First-principles data

Formula; Space group; Case; Method; Remark; Result
titanium silicide (TiSi); Pnma, No. 62; F bound to the Si vacancy, F coordinated by 3 Ti; r²SCAN; -; "closest F-Ti contact 1.96 Å; distance from F to the nearest ideal Si lattice site (vacant) 0.87 Å"
pre-reactive complex for gas-phase ligand exchange between InCl₃ and AlH(CH₃)₂ to form InHCl₂ and Al(CH₃)₂Cl; -; spin singlet; PBE0-D3(BJ)//ωB97X-D3(BJ); not checked against measurements; H_rel (298 K, separated reactants as zero) -106.1 kJ mol⁻¹
gas-phase reaction Si(CH3)3(N(CH3)2) → SiH(CH3)3 + CH3NCH2; -; -; transition-state theory on CCSD(T)//PBE0-D3(BJ) with Lindemann falloff; the same calculation in ωB97M-V missed its lab check on main-group rates; lg(k/s⁻¹) at 300 °C in 100 Pa of N₂ -18.6
bare Si(100), with buckled dimers (p(2×2)); -; "C atom (bonded to H and 2 C; one of 2 alike) of intact adsorbed Pt(MeCp)Me3, coverage 0.85 per nm²"; HSE06 ΔSCF on r2SCAN+rVV10 geometries; "its lab check passed, but had no case like this; partly dissociated, with a bond stretched by over 18%; at best metastable, as a reacted form is lower; less sure, as electrons probably drifted into a level that the hole pulls down"; BE(C 1s) relative to E_vac of the surface prior to adsorption (single-line experimental calibration) 289.03 eV